Simulation summary

p(2×1)-O/Mo(110) (0.5 ML, threefold hollow), Hf atom (bonded to 4 F, and to 2 O of the surface) of intact adsorbed HfF4, adsorbate coverage of 0.89 per nm² by RPBE ΔSCF on r²SCAN+rVV10 geometries (remark: not checked against measurements; less sure for a transition metal in a compound) -> Hf 4f7/2 binding energy shift relative to Hf bonded to 4 F in gas-phase HfF₄, with the work function of the adsorbate-free surface added -3.03 eV
the gas-phase reaction CrCl → Cr + Cl by PBE0-D3(BJ) -> length of the Cr-Cl bond to the dissociating ligand before dissociation 2.191 angstrom, total bond order to the leaving ligand (Wiberg-Mayer analysis) 0.73, relaxed force constant of the breaking bond 199 N/m, QTAIM charge of the leaving ligand in the reactant -0.69 e, bond snapping energy (electronic, unrelaxed fragments) 371 kJ mol⁻¹
H-covered Si(001)-(2×1) with one Ga atom as the other half of the first atom's dimer, reaction H* + H* → H2(g) (recombinative desorption) at neighbouring atoms of two dimers in one row (Si-H and Si-H), Ga without H, 2.36 nm² supercell by HSE06-D3(BJ)//r²SCAN+rVV10 (remark: not checked against measurements) -> net reaction energy to the desorbed, separated products 2.30 eV, reaction energy, final state = products on the surface before desorption 2.22 eV, energy of desorption of the gaseous product 0.07 eV
polar orthorhombic hafnium(IV) oxide (#29), nickel at an interstitial site, μi = μi(pure element) for every species by DFT-HSE06 (remark: a lower state may be missing; a hybrid suits this metal reservoir poorly; not checked against measurements) -> defect formation energy of the 0 charge state for EF at the valence band edge 4.02 eV, defect formation energy of the -2 charge state for EF at the valence band edge 14.13 eV